Relaxed structures from a DFT study of these cases:
- an O vacancy with added N near the interface of Al2O3 on As-terminated In0.5Ga0.5As(001)
- an O vacancy near the interface of Al2O3 on As-terminated In0.5Ga0.5As(001)

They can include metastable forms and reference structures, such as a clean host or a free molecule. Learned potentials proposed many of the starting structures, and made any amorphous part.

A periodic cell (Al58As56Ga24H4In24NO80, net moment 1 μB), relaxed in r2SCAN:
247
Lattice="11.849 0 0 0 11.7451 0 -0.5169 -0.4714 31.2563" pbc="T T T"
As 0.923 0.731 0.234
As 7.969 2.103 0.21
As 4.155 4.724 0.206
As 8.11 7.738 0.261
As 10.629 4.828 0.398
H 5.256 5.753 0.416
As 0.65 6.495 0.468
As 9.595 9.698 0.64
As 3.476 9.366 0.653
In 11.795 2.758 1.56
In 5.795 8.722 1.564
Ga 2.647 11.475 1.615
Ga 8.524 0.013 1.725
In 5.733 2.939 1.658
Ga 2.608 5.722 1.88
Ga 9 5.934 1.864
In 11.691 8.598 1.872
As 4.109 1.313 3.008
As 10.075 1.387 3.108
As 7.378 4.411 3.114
As 4.171 7.188 3.178
As 7.255 10.183 3.208
As 1.413 4.119 3.29
As 1.383 10.126 3.302
As 10.13 7.288 3.514
Ga 8.678 2.826 4.574
In 5.646 11.661 4.636
Ga 2.841 2.724 4.666
In 5.697 5.708 4.683
Ga 2.794 8.632 4.67
In 11.572 11.611 4.66
In 11.708 5.639 4.77
Ga 8.641 8.75 4.764
As 1.411 1.286 6.116
As 7.31 1.357 6.082
As 4.113 10.146 6.138
As 4.155 4.198 6.167
As 10.011 4.222 6.156
As 1.441 7.178 6.168
As 7.269 7.219 6.155
As 10.024 10.178 6.204
Ga 8.652 -0.095 7.6
In 5.748 2.762 7.645
In 11.66 2.762 7.587
Ga 2.777 5.691 7.599
Ga 8.652 5.739 7.592
In 11.647 8.648 7.609
In 5.696 8.689 7.637
Ga 2.743 11.576 7.615
As 4.123 1.29 9.095
As 10.045 1.322 9.069
As 1.39 4.252 9.062
As 7.31 4.279 9.1
As 4.11 7.165 9.07
As 10.016 7.193 9.073
As 1.385 10.118 9.096
As 7.309 10.17 9.08
In 11.633 -0.145 10.55
Ga 2.757 2.787 10.52
Ga 8.7 2.802 10.518
In 11.594 5.686 10.52
Ga 2.733 8.602 10.532
Ga 8.656 8.686 10.542
In 5.734 -0.144 10.596
In 5.676 5.719 10.576
As 1.357 1.379 11.993
As 7.353 1.378 12.022
As 10.046 4.206 12.042
As 1.326 7.141 11.992
As 7.276 7.211 12.015
As 4.143 10.042 11.974
As 10.04 10.14 12.027
As 4.102 4.213 12.051
Ga 2.775 -0.156 13.291
Ga 8.611 5.678 13.409
Ga 8.743 -0.059 13.484
In 5.784 2.821 13.549
Ga 2.631 5.632 13.461
In 11.598 8.615 13.479
In -0.196 2.8 13.597
In 5.694 8.625 13.577
As 4.133 1.228 14.783
As 1.386 10.209 14.758
As 3.951 7.09 14.895
As 9.939 7.099 14.899
As 7.344 10.261 14.894
As 10.071 1.357 15.129
As 7.305 4.378 15.071
As 1.359 4.241 15.151
Ga 2.804 8.842 16.229
Ga 8.545 8.629 16.273
In 5.595 -0.198 16.416
Ga 2.79 2.519 16.401
In -0.016 -0.088 16.506
In 5.442 5.663 16.511
In 11.461 5.711 16.548
Ga 8.686 2.918 16.553
As 0.708 7.949 17.499
As 10.625 9.51 17.543
As 6.447 7.885 17.56
As 2.175 0.524 17.746
As 4.547 3.527 17.75
H 8.41 0.294 17.791
As 7.301 1.332 17.839
As 4.562 9.577 17.819
As 9.953 4.438 18.273
H 0.901 7.841 18.996
Al 3.034 3.996 19.468
O 9.696 11.388 19.728
O 1.396 4.659 19.774
O 0.025 1.889 19.896
Al -0.15 3.679 19.874
Al 1.62 1.039 20.039
Al 6.481 7.978 19.98
Al 8.838 5.919 20.066
O 9.723 7.409 20.122
O 6.909 9.661 20.226
O 4.623 0.369 20.261
Al 7.481 1.748 20.294
Al 10.445 0.978 20.493
O 9.182 2.257 20.526
O 2.777 2.465 20.503
Al 8.395 10.619 20.543
O 3.811 5.182 20.619
N 7.149 6.417 20.621
O 6.08 2.781 20.732
Al 4.485 1.96 20.771
Al 5.698 10.903 20.791
O 5.021 7.685 21.033
O 7.235 0.155 21.053
Al 2.078 5.821 21.078
Al 5.404 5.921 21.101
O 1.279 -0.124 21.281
O 2.482 7.504 21.407
O 11.238 3.708 21.629
O 8.89 4.885 21.585
Al 10.056 8.193 21.599
O 0.311 6.349 21.699
O -0.179 8.955 21.876
O 9.213 9.793 21.858
Al 9.361 3.271 22.021
Al 3.832 8.508 22.091
O 4.705 10.14 22.088
O 10.585 0.706 22.272
Al 1.046 7.809 22.448
Al 0.779 10.417 22.385
O 4.363 2.624 22.509
Al 6.147 3.299 22.486
O 7.783 2.514 22.606
O 1.972 4.761 22.551
O 6.093 5.072 22.558
Al 7.828 5.992 22.576
Al 0.153 4.922 22.668
Al 2.736 3.248 22.908
O 9.273 7.182 22.873
O 2.116 9.376 22.984
Al 9.79 10.728 23.242
Al 11.427 1.855 23.338
O 1.276 2.403 23.381
O 5.911 0.748 23.748
O 10.085 2.977 23.696
O 4.039 7.732 23.744
Al 4.807 11 23.659
O -0.355 10.695 23.829
O 8.521 -0.035 23.987
Al 7.525 1.428 23.984
O 7.046 7.103 24.145
O 3.556 0.524 24.192
O 1.171 7.398 24.176
O 6.12 3.131 24.332
O 8.298 4.926 24.27
O 11.441 5.157 24.348
O 6.154 10.019 24.405
Al 4.666 1.939 24.483
Al 8.792 7.634 24.522
O 9.09 9.38 24.512
Al 2.599 8.571 24.639
O 3.253 3.312 24.681
Al 5.384 7.223 24.759
Al 9.884 4.344 24.862
O 3.785 9.973 24.911
O -0.059 1.392 25.042
Al 6.673 4.703 24.974
Al 7.763 10.403 24.968
Al 1.505 2.362 25.279
O 5.094 5.521 25.263
Al -0.114 -0.308 25.411
Al 0.773 6.112 25.356
Al 3.043 -0.299 25.736
O 7.945 1.658 25.763
Al 3.614 4.654 25.84
O 9.583 6.954 25.904
O 2.437 5.897 25.953
Al 5.362 9.858 26.032
O 1.377 10.722 25.958
O 2.463 1.292 26.344
O 4.965 1.97 26.293
O 0.976 3.654 26.295
O 5.345 8.099 26.32
O 9.85 3.489 26.417
O 2.26 8.43 26.388
O 10.323 0.008 26.478
Al 9.583 1.677 26.544
O 7.156 10.253 26.61
Al 6.604 2.386 26.685
O 6.84 4.152 26.661
O 4.454 11.122 26.915
O 0.276 6.709 26.961
Al 10.539 7.563 27.23
O 11.154 9.247 27.279
Al 1.144 9.542 27.382
O 3.527 3.865 27.469
Al 2.146 6.964 27.517
Al 3.534 2.048 27.563
Al 1.116 3.653 28.022
Al 5.22 7.622 28.046
Al 10.641 10.825 27.998
O 9.425 1.931 28.326
Al 9.704 3.718 28.256
Al 6.775 4.859 28.275
O 3.854 6.524 28.25
Al 7.722 10.021 28.276
O 6.94 2.052 28.362
O 6.609 6.593 28.418
O 8.438 8.462 28.364
O 0.484 11.127 28.389
O 1.88 2.141 28.669
O 11.354 4.117 28.691
O 8.47 4.907 28.735
O 1.699 5.307 28.71
O 1.775 8.437 28.711
O 9.076 11.118 28.742
Al 4.78 11.235 28.675
O 10.319 6.762 28.83
O 4.723 9.155 28.801
O 4.488 1.349 28.928
Al 3.657 4.892 28.986
O 6.576 11.184 29.018
Al 8.436 6.853 29.093
Al 8.038 0.835 29.159
O 5.462 4.114 29.189
O 2.998 11.044 29.204
Al -0.084 5.767 29.295
Al 1.57 0.461 29.368
Al 3.08 9.278 29.601
Al 5.734 2.375 29.657
H 9.504 9.423 30.467

A periodic cell (Al58As56Ga24H4In24NO80, charge -1), relaxed in r2SCAN:
247
Lattice="11.849 0 0 0 11.7451 0 -0.5169 -0.4714 31.2563" pbc="T T T"
As 0.936 0.751 0.232
As 7.94 2.087 0.212
As 4.145 4.725 0.202
As 8.121 7.747 0.26
As 10.662 4.861 0.402
H 5.251 5.755 0.376
As 0.685 6.527 0.481
As 3.482 9.375 0.642
As 9.608 9.712 0.631
In 11.817 2.78 1.563
In 5.806 8.736 1.56
Ga 2.665 11.493 1.607
Ga 8.533 0.027 1.731
In 5.739 2.966 1.675
Ga 2.636 5.739 1.897
Ga 9.019 5.96 1.866
In 11.708 8.634 1.878
As 4.126 1.33 3.011
As 10.095 1.408 3.103
As 7.403 4.438 3.114
As 4.2 7.21 3.184
As 7.27 10.199 3.206
As 1.435 4.14 3.296
As 1.409 10.156 3.305
As 10.156 7.311 3.514
In 5.678 -0.053 4.643
Ga 8.709 2.854 4.579
Ga 2.87 2.751 4.676
In 5.736 5.744 4.699
Ga 2.826 8.665 4.679
In 11.604 11.648 4.67
In 11.741 5.67 4.781
Ga 8.673 8.781 4.769
As 1.443 1.322 6.127
As 7.343 1.389 6.083
As 4.149 10.178 6.142
As 4.191 4.226 6.168
As 10.044 4.253 6.158
As 1.477 7.211 6.171
As 7.308 7.259 6.163
As 10.06 10.208 6.206
Ga 8.692 -0.059 7.61
In 11.701 2.806 7.607
Ga 2.819 5.728 7.609
Ga 8.698 5.782 7.603
In 11.69 8.685 7.626
Ga 2.785 11.615 7.627
In 5.788 2.798 7.659
In 5.742 8.734 7.656
As 4.169 1.325 9.105
As 10.083 1.361 9.07
As 1.434 4.298 9.074
As 7.352 4.328 9.095
As 4.157 7.203 9.071
As 10.067 7.228 9.089
As 1.436 10.156 9.1
As 7.358 10.215 9.095
Ga 2.809 2.835 10.537
Ga 8.746 2.858 10.521
Ga 2.796 8.648 10.548
In -0.17 -0.106 10.553
In 5.781 -0.102 10.627
In 11.653 5.734 10.562
In 5.731 5.77 10.591
Ga 8.716 8.734 10.566
As 1.41 1.413 11.984
As 7.388 1.46 12.02
As 1.398 7.201 12.009
As 7.333 7.256 12.021
As 4.212 10.065 11.999
As 10.103 10.19 12.04
As 10.094 4.239 12.053
As 4.153 4.273 12.06
Ga 2.821 -0.129 13.293
Ga 8.68 5.738 13.432
Ga 8.788 0.026 13.466
Ga 2.719 5.715 13.501
In -0.163 8.681 13.516
In -0.142 2.819 13.605
In 5.828 2.898 13.586
In 5.771 8.65 13.633
As 4.152 1.29 14.772
As 1.465 10.276 14.803
As 10.004 7.168 14.883
As 7.444 10.321 14.86
As 4.074 7.093 14.986
As 10.153 1.365 15.135
As 1.412 4.286 15.125
As 7.353 4.457 15.1
Ga 2.894 8.875 16.249
In 5.659 -0.143 16.344
Ga 8.81 8.835 16.298
Ga 2.795 2.564 16.402
Ga 8.764 2.97 16.496
In 11.554 5.796 16.504
In -0.056 -0.208 16.599
In 5.623 5.755 16.749
As 0.797 8 17.48
As 6.633 8.081 17.481
H 8.445 0.338 17.718
As 7.351 1.39 17.75
As 2.145 0.615 17.773
As 4.557 3.521 17.765
As 4.703 9.665 17.825
As 10.684 9.495 17.907
As 10.036 4.491 18.229
H 1.126 7.728 18.934
Al 3.01 3.944 19.462
O 9.577 -0.293 19.741
N 6.838 5.883 19.704
Al -0.164 3.697 19.849
O 1.395 4.634 19.762
Al 8.59 5.701 19.942
Al 6.898 7.764 19.885
O -0.017 1.906 19.955
Al 1.571 1.027 20.079
Al 7.447 1.711 20.186
O 6.913 9.551 20.219
O 4.481 0.312 20.326
O 8.873 7.481 20.345
Al 10.381 1.003 20.488
O 9.122 2.293 20.51
Al 8.302 10.611 20.517
O 3.789 5.137 20.599
Al 5.595 10.77 20.61
O 2.729 2.477 20.68
O 6.072 2.735 20.715
Al 4.481 1.921 20.783
Al 5.48 5.742 20.839
O 7.099 0.125 20.923
Al 2.111 5.818 21.057
O 5.388 7.51 21.121
O 1.149 -0.153 21.278
O 2.588 7.502 21.424
O 11.154 3.8 21.584
O 8.777 4.936 21.594
O 0.351 6.368 21.607
Al 9.846 8.215 21.64
O -0.313 8.882 21.849
O 9.12 9.842 21.886
Al 9.325 3.298 21.995
Al 4.103 8.297 22.024
O 4.693 10.021 22.022
O 10.495 0.701 22.27
Al 6.169 3.314 22.448
O 6.224 5.104 22.434
Al 1.051 7.828 22.404
Al 0.643 10.381 22.371
O 4.4 2.626 22.515
O 1.95 4.739 22.518
O 7.783 2.524 22.63
Al 0.15 4.961 22.618
Al 2.691 3.172 22.713
Al 7.907 5.874 22.865
O 9.25 7.153 22.977
O 1.913 9.377 23.053
Al 9.726 10.823 23.213
Al 11.4 1.822 23.318
O 1.236 2.373 23.301
Al 4.774 10.956 23.573
O 10.083 2.966 23.662
O 4.061 7.702 23.738
O 5.879 0.718 23.753
O 11.4 10.709 23.825
O 8.459 -0.004 24.005
Al 7.462 1.458 24.001
O 3.518 0.497 24.116
O 1.201 7.276 24.108
O 6.113 3.126 24.314
O 11.42 5.143 24.309
O 7.064 7.016 24.252
Al 4.622 1.928 24.417
O 8.307 4.838 24.353
O 6.113 9.976 24.364
O 9.038 9.407 24.54
O 3.199 3.278 24.61
Al 8.78 7.682 24.615
Al 2.559 8.546 24.57
Al 5.367 7.167 24.781
Al 9.931 4.269 24.872
O 3.747 9.952 24.859
Al 7.696 10.42 24.949
O -0.06 1.392 25.016
Al 6.662 4.644 25.055
Al 1.513 2.375 25.194
O 5.082 5.461 25.259
Al 0.8 6.036 25.323
Al -0.144 -0.3 25.395
Al 3.004 -0.311 25.668
O 7.897 1.649 25.791
Al 3.582 4.594 25.793
O 2.464 5.884 25.945
O 1.339 10.728 25.948
O 9.552 6.944 25.96
Al 5.299 9.832 25.985
O 0.968 3.68 26.223
O 2.437 1.288 26.28
O 4.923 1.961 26.253
O 5.309 8.074 26.317
O 2.217 8.421 26.332
O 9.851 3.441 26.43
O 10.305 0.011 26.479
Al 9.527 1.647 26.575
O 7.088 10.246 26.591
Al 6.548 2.338 26.717
O 6.815 4.102 26.715
O 0.285 6.671 26.913
O 4.401 11.101 26.877
Al 10.579 7.522 27.23
O 11.135 9.221 27.269
Al 1.125 9.536 27.349
O 3.49 3.838 27.444
Al 3.492 2.019 27.521
Al 2.136 6.962 27.472
Al 1.096 3.643 27.964
Al 5.198 7.604 28.046
Al 10.607 10.796 27.985
Al 9.682 3.694 28.271
Al 6.75 4.832 28.317
O 3.826 6.513 28.251
Al 7.669 10.01 28.253
O 9.373 1.917 28.351
O 6.888 2.016 28.388
O 6.582 6.567 28.426
O 8.379 8.457 28.382
O 0.443 11.105 28.388
O 1.834 2.115 28.61
Al 4.738 11.209 28.639
O 11.34 4.091 28.668
O 8.454 4.892 28.748
O 1.677 5.271 28.7
O 1.761 8.425 28.671
O 9.032 11.102 28.714
O 10.324 6.745 28.83
O 4.695 9.144 28.783
O 4.439 1.327 28.896
Al 3.61 4.874 28.963
O 6.531 11.169 29.009
Al 8.426 6.846 29.087
Al 7.991 0.805 29.176
O 5.416 4.085 29.192
O 2.96 11.024 29.176
Al 1.537 0.446 29.341
Al -0.097 5.72 29.331
Al 3.051 9.262 29.582
Al 5.669 2.344 29.669
H 9.515 9.43 30.456

A periodic cell (Al58As56Ga24H4In24NO80, net moment 1 μB), relaxed in r2SCAN:
247
Lattice="11.849 0 0 0 11.7451 0 -0.5169 -0.4714 31.2563" pbc="T T T"
As 0.934 0.727 0.232
As 7.961 2.089 0.233
As 4.144 4.705 0.202
As 8.117 7.729 0.263
As 10.635 4.81 0.4
H 5.248 5.729 0.415
As 0.656 6.479 0.488
As 3.48 9.351 0.648
As 9.603 9.687 0.644
In 11.798 2.741 1.57
In 5.799 8.708 1.564
Ga 2.651 11.458 1.616
Ga 8.525 -0.004 1.738
In 5.724 2.925 1.674
Ga 2.615 5.699 1.893
Ga 9.003 5.917 1.862
In 11.692 8.586 1.885
As 4.111 1.289 3.014
As 10.081 1.369 3.113
As 7.382 4.397 3.114
As 4.178 7.171 3.177
As 7.26 10.161 3.212
As 1.418 4.098 3.297
As 1.391 10.111 3.305
As 10.134 7.264 3.516
Ga 8.683 2.808 4.577
In 5.654 11.641 4.642
Ga 2.846 2.701 4.673
In 5.705 5.693 4.688
Ga 2.803 8.613 4.673
In 11.58 11.593 4.666
In 11.715 5.619 4.777
Ga 8.649 8.728 4.768
As 1.421 1.264 6.12
As 7.321 1.335 6.082
As 4.124 10.122 6.14
As 4.167 4.174 6.164
As 10.019 4.199 6.157
As 1.453 7.156 6.168
As 7.28 7.199 6.156
As 10.037 10.153 6.205
In 5.76 2.738 7.648
In 11.671 2.74 7.591
Ga 2.79 5.666 7.599
Ga 8.663 5.717 7.595
In 11.662 8.624 7.615
In 5.711 8.667 7.642
Ga 2.754 11.55 7.618
Ga 8.666 11.627 7.601
As 4.138 1.261 9.091
As 10.059 1.294 9.066
As 1.404 4.228 9.06
As 7.325 4.255 9.097
As 4.13 7.135 9.064
As 10.029 7.168 9.073
As 1.404 10.09 9.098
As 7.328 10.147 9.078
Ga 2.772 2.756 10.517
Ga 8.72 2.778 10.516
In 11.605 5.657 10.523
Ga 2.763 8.574 10.53
Ga 8.677 8.666 10.545
In 11.646 11.569 10.55
In 5.694 5.692 10.58
In 5.75 11.572 10.597
As 1.381 1.341 11.985
As 7.366 1.357 12.015
As 4.12 4.177 12.044
As 10.063 4.169 12.04
As 1.355 7.112 11.971
As 7.295 7.187 12.007
As 4.179 10.004 11.976
As 10.06 10.116 12.032
Ga 2.799 11.543 13.284
Ga 2.646 5.597 13.445
Ga 8.636 5.66 13.402
Ga 8.758 -0.07 13.481
In -0.197 8.595 13.469
In -0.183 2.743 13.592
In 5.8 2.792 13.559
In 5.729 8.588 13.595
As 4.146 1.188 14.785
As 1.413 10.2 14.759
As 3.97 7.039 14.884
As 9.99 7.067 14.851
As 7.394 10.221 14.913
As 10.102 1.306 15.136
As 1.38 4.194 15.122
As 7.323 4.359 15.062
Ga 2.773 8.757 16.206
Ga 8.91 8.788 16.252
In 5.635 -0.206 16.429
Ga 2.789 2.48 16.393
Ga 8.727 2.909 16.526
In 5.477 5.641 16.535
In 11.505 5.692 16.499
In -0.084 11.476 16.548
As 6.507 7.978 17.327
As 0.723 7.912 17.471
H 8.425 0.285 17.772
As 2.106 0.537 17.758
As 7.327 1.33 17.819
As 4.532 3.494 17.758
As 4.564 9.519 17.8
As 10.669 9.464 17.894
As 9.958 4.456 18.226
H 1.085 7.682 18.923
Al 2.996 3.993 19.448
O 9.629 -0.271 19.745
Al -0.186 3.73 19.844
O 1.373 4.678 19.756
Al 6.427 7.988 19.794
Al 8.666 5.904 19.946
N 6.882 6.222 19.855
O 0.006 1.941 19.951
Al 1.592 1.064 20.062
O 9.462 7.421 20.218
O 6.899 9.649 20.176
O 4.608 0.383 20.27
Al 7.475 1.737 20.262
Al 10.411 1.034 20.505
O 9.151 2.317 20.531
Al 8.377 10.612 20.529
O 2.753 2.493 20.563
O 3.78 5.197 20.569
Al 4.492 1.99 20.747
O 6.096 2.793 20.717
Al 5.688 10.902 20.763
Al 5.424 5.883 20.891
O 7.213 0.15 21.049
Al 2.08 5.854 21.048
O 5.14 7.666 21.057
O 1.249 -0.098 21.301
O 2.53 7.529 21.411
O 11.143 3.854 21.577
O 8.72 4.98 21.554
Al 10.013 8.199 21.627
O 0.327 6.407 21.667
O -0.208 8.964 21.886
O 9.19 9.814 21.872
Al 9.326 3.372 21.985
Al 3.921 8.472 22.082
O 4.718 10.135 22.078
O 10.549 0.718 22.278
Al 6.16 3.386 22.447
O 6.187 5.189 22.412
Al 1.069 7.851 22.435
Al 0.756 10.433 22.392
O 4.381 2.682 22.487
O 1.954 4.78 22.515
O 7.783 2.588 22.627
Al 0.147 4.98 22.639
Al 2.711 3.247 22.818
Al 7.906 5.939 22.844
O 9.277 7.187 22.958
O 2.084 9.402 23.002
Al 9.784 10.804 23.214
Al 11.406 1.858 23.34
O 1.243 2.429 23.338
Al 4.81 11.028 23.639
O 5.909 0.788 23.748
O 10.094 3.022 23.659
O 4.064 7.752 23.753
O -0.372 10.732 23.832
O 8.516 0.021 23.987
Al 7.515 1.479 23.974
O 3.553 0.553 24.161
O 7.08 7.092 24.216
O 1.195 7.394 24.157
O 6.09 3.21 24.295
O 8.305 4.894 24.343
O 11.441 5.188 24.334
Al 4.656 1.984 24.443
O 6.16 10.054 24.399
O 9.091 9.446 24.535
O 3.224 3.331 24.638
Al 8.813 7.719 24.594
Al 2.602 8.596 24.623
Al 5.391 7.226 24.777
Al 9.932 4.325 24.882
O 3.79 10.002 24.897
O -0.059 1.42 25.037
Al 7.758 10.466 24.972
Al 6.673 4.684 25.075
Al 1.511 2.399 25.241
O 5.106 5.527 25.283
Al 0.794 6.122 25.342
Al -0.117 -0.279 25.413
Al 3.041 -0.269 25.711
O 7.922 1.685 25.772
Al 3.603 4.654 25.821
O 2.456 5.921 25.948
O 9.58 6.985 25.947
Al 5.357 9.881 26.022
O 1.377 10.75 25.952
O 2.459 1.323 26.315
O 4.956 2.001 26.266
O 0.978 3.691 26.267
O 5.351 8.121 26.323
O 9.86 3.482 26.432
O 2.266 8.457 26.375
O 10.32 0.032 26.486
Al 9.557 1.682 26.57
O 7.151 10.283 26.612
Al 6.584 2.359 26.733
O 6.837 4.124 26.723
O 0.292 6.728 26.941
O 4.448 11.147 26.906
Al 10.571 7.574 27.251
O 11.16 9.264 27.285
Al 1.151 9.568 27.374
Al 3.522 2.06 27.549
O 3.521 3.878 27.459
Al 2.15 6.988 27.505
Al 1.115 3.67 28
Al 5.221 7.635 28.049
Al 10.641 10.839 28.004
O 9.403 1.941 28.346
Al 9.704 3.721 28.282
Al 6.772 4.863 28.323
O 3.851 6.54 28.255
Al 7.716 10.031 28.278
O 6.921 2.037 28.402
O 6.606 6.598 28.422
O 8.429 8.473 28.376
O 0.484 11.149 28.384
O 1.872 2.152 28.648
O 11.359 4.122 28.687
O 1.696 5.315 28.708
O 1.775 8.454 28.7
O 9.072 11.126 28.746
Al 4.772 11.239 28.669
O 8.475 4.92 28.751
O 10.338 6.771 28.843
O 4.719 9.17 28.795
O 4.474 1.358 28.914
Al 3.641 4.904 28.983
O 6.567 11.185 29.027
Al 8.446 6.865 29.1
Al 8.024 0.828 29.194
O 5.448 4.115 29.208
O 2.994 11.052 29.203
Al -0.078 5.758 29.328
Al 1.571 0.475 29.365
Al 3.077 9.285 29.6
Al 5.704 2.374 29.688
H 9.516 9.412 30.473

A periodic cell (Al58As56Ga24H4In24NO80, charge -1), relaxed in r2SCAN:
247
Lattice="11.849 0 0 0 11.7451 0 -0.5169 -0.4714 31.2563" pbc="T T T"
As 7.995 2.125 0.133
As 4.196 4.765 0.238
As 0.881 0.716 0.254
As 8.09 7.815 0.253
As 10.615 4.857 0.387
As 0.647 6.526 0.375
H 5.289 5.799 0.455
As 9.612 9.749 0.611
As 3.44 9.379 0.722
In 11.785 2.786 1.544
In 5.746 2.956 1.614
In 5.773 8.757 1.596
Ga 8.534 0.047 1.704
Ga 2.617 11.502 1.651
Ga 2.584 5.768 1.833
In 11.728 8.599 1.811
Ga 9.007 5.961 1.852
As 4.112 1.347 2.984
As 10.066 1.422 3.095
As 7.381 4.427 3.083
As 4.156 7.201 3.179
As 7.262 10.223 3.195
As 1.411 4.156 3.258
As 1.353 10.136 3.307
As 10.134 7.343 3.474
In 5.638 -0.05 4.614
Ga 2.84 2.76 4.632
Ga 8.673 2.858 4.558
In 11.553 11.635 4.646
In 5.698 5.716 4.656
In 11.699 5.674 4.726
Ga 2.786 8.657 4.661
Ga 8.646 8.779 4.742
As 1.413 1.312 6.077
As 7.306 1.385 6.057
As 4.157 4.214 6.141
As 10.015 4.256 6.125
As 1.432 7.198 6.141
As 7.278 7.235 6.116
As 4.105 10.18 6.113
As 10.022 10.197 6.19
In 11.668 2.789 7.545
Ga 8.647 -0.072 7.569
In 5.75 2.787 7.626
Ga 2.779 5.715 7.56
Ga 8.662 5.767 7.569
In 5.7 8.71 7.581
In 11.65 8.668 7.592
Ga 2.739 11.612 7.595
As 10.053 1.342 9.014
As 1.396 4.279 9.014
As 4.126 7.186 9.013
As 7.305 10.184 9.027
As 4.122 1.325 9.075
As 7.321 4.304 9.067
As 10.027 7.212 9.06
As 1.39 10.139 9.072
In 5.739 -0.133 10.548
In 11.617 -0.129 10.516
Ga 2.758 2.84 10.493
Ga 8.72 2.815 10.471
In 11.622 5.7 10.502
In 5.689 5.755 10.534
Ga 2.769 8.624 10.485
Ga 8.644 8.71 10.503
As 1.362 1.403 11.924
As 1.396 7.15 11.942
As 4.172 10.054 11.933
As 7.362 1.389 11.954
As 10.065 4.203 11.99
As 4.113 4.276 12.021
As 7.279 7.233 11.982
As 9.996 10.174 11.982
Ga 2.784 -0.128 13.21
In 11.603 8.615 13.336
Ga 8.631 5.681 13.352
Ga 8.692 -0.037 13.479
In 5.799 2.846 13.46
Ga 2.708 5.713 13.5
In -0.185 2.79 13.556
In 5.728 8.663 13.567
As 1.334 10.249 14.588
As 4.203 1.206 14.688
As 10.026 7.082 14.749
As 7.367 10.242 14.933
As 7.319 4.347 14.978
As 4.008 7.213 14.986
As 10.08 1.351 15.093
As 1.422 4.205 15.081
Ga 8.885 8.727 16.184
Ga 2.662 8.96 16.162
Ga 2.932 2.522 16.291
In 5.599 -0.195 16.429
In 11.507 5.681 16.413
In -0.152 11.423 16.396
Ga 8.683 2.907 16.51
In 5.565 5.693 16.486
As 0.688 7.928 17.374
As 7.101 7.581 17.496
As 2.04 0.553 17.735
As 4.543 3.608 17.73
H 8.361 0.321 17.843
As 10.644 9.471 17.801
As 7.25 1.366 17.852
As 3.683 10.414 17.875
As 9.944 4.456 18.115
H 1.088 7.733 18.821
Al 8.528 6.343 19.067
Al 2.997 4.032 19.459
O 0.027 2.036 19.783
O 1.361 4.705 19.845
Al 6.397 7.993 19.811
O 9.713 11.365 19.841
Al -0.261 3.834 19.896
O 9.65 7.275 20.002
Al 1.593 1.147 20.081
O 6.824 9.661 20.151
Al 10.422 1.088 20.347
Al 7.426 1.717 20.345
N 7.084 6.321 20.309
O 4.639 0.466 20.431
O 9.096 2.287 20.36
O 2.83 2.488 20.411
O 3.784 5.248 20.543
Al 8.38 10.566 20.562
Al 5.671 10.92 20.831
Al 4.479 2.038 21.029
O 6.116 2.795 20.978
Al 5.362 5.917 21.036
O 5.022 7.696 20.979
O 7.227 0.09 21.065
Al 2.079 5.898 21.108
O 1.123 -0.045 21.275
O 2.42 7.61 21.398
Al 10.019 7.995 21.485
O 10.966 3.985 21.554
O 0.312 6.316 21.817
O 9.1 9.569 21.839
Al 7.88 5.927 21.925
O -0.296 8.887 21.874
O 8.361 4.296 21.993
O 10.577 1.234 22.097
Al 9.486 2.923 22.088
Al 3.825 8.494 22.083
O 4.656 10.129 22.106
Al 0.641 10.408 22.299
Al 6.814 3.508 22.521
O 6.152 5.303 22.527
Al 0.984 7.81 22.518
O 7.968 2.065 22.699
O 4.143 2.59 22.693
Al 0.278 4.776 22.742
O 2.214 5.078 22.683
O 9.094 6.977 22.716
O 1.019 3.009 22.914
O 1.971 9.451 23.008
Al 2.688 3.472 23.061
Al -0.276 1.947 23.291
Al 9.651 10.098 23.419
O 11.294 10.704 23.724
Al 4.746 10.972 23.699
O 5.934 0.647 23.824
O 3.917 7.769 23.76
O 10.203 2.893 23.906
Al 7.632 1.037 24.022
O 8.494 11.251 24.108
O 6.237 3.312 24.243
O 3.575 0.553 24.282
O 0.962 7.581 24.293
Al 4.76 1.974 24.358
O -0.326 5.117 24.431
O 6.019 9.814 24.394
O 8.955 8.862 24.535
O 0.577 1.222 24.636
Al 8.798 6.996 24.565
O 8.528 5.133 24.655
O 6.915 6.885 24.724
Al 2.454 8.662 24.658
O 2.942 3.316 24.836
Al 5.174 7.183 24.866
O 3.707 9.984 24.943
Al 10.022 4.274 24.983
Al 6.672 4.988 24.964
Al 7.641 9.923 24.964
Al -0.026 -0.285 25.239
O 4.841 5.483 25.26
Al 0.354 6.403 25.521
Al 1.613 2.303 25.591
O 7.989 1.59 25.73
Al 3.056 -0.286 25.789
O 10.179 6.937 25.819
Al 3.378 4.728 25.891
O 1.37 10.695 25.921
O 2.096 5.875 26.06
Al 5.25 9.783 26.057
O 5 2.053 26.19
O 10.572 0.268 26.39
O 5.081 8.07 26.412
O 2.191 8.43 26.418
Al 6.649 2.504 26.524
O 2.535 1.202 26.591
Al 9.557 1.747 26.606
O 0.721 3.314 26.595
O 9.801 3.51 26.564
O 6.783 4.272 26.625
O 7.063 10.023 26.598
O 4.466 11.087 26.957
O 11.152 9.365 27.295
O 0.255 6.789 27.413
Al 10.374 7.742 27.429
Al 1.149 9.586 27.419
O 3.506 3.866 27.473
Al 3.689 2.08 27.583
Al 2.125 7.013 27.563
Al 10.758 11.008 27.917
Al 5.135 7.629 28.129
O 8.612 8.37 28.129
O 6.988 2.075 28.22
Al 6.716 4.913 28.246
Al 7.803 9.949 28.184
Al 1.042 3.541 28.267
O 3.785 6.514 28.311
O 9.457 1.9 28.411
Al 9.663 3.721 28.391
O 0.587 11.191 28.401
O 6.578 6.66 28.453
O 9.115 11.119 28.529
Al 4.843 11.215 28.704
O 11.295 4.164 28.818
O 8.39 4.915 28.778
O 1.72 5.164 28.838
O 1.828 8.538 28.759
O 4.613 1.339 28.91
O 1.97 2.158 28.897
O 4.745 9.171 28.908
Al 3.574 4.858 29.016
O 10.214 6.765 28.954
O 6.671 11.131 28.961
Al 8.032 0.807 29.067
Al -0.058 5.878 29.105
Al 8.4 6.827 29.143
O 5.452 4.113 29.174
O 3.093 11.097 29.331
Al 1.654 0.48 29.455
Al 5.849 2.401 29.581
Al 3.101 9.337 29.694
H 9.486 9.508 30.428
